Calculated properties

Crystal; Space group; Functional; Density [g cm⁻³]; Energy above the convex hull of competing phases [meV/atom]; E_coh [eV per atom]
AgCd₄Al(BF₄)₄F₁₀; No. 2; r2SCAN+rVV10; 4.17; 42; 4.41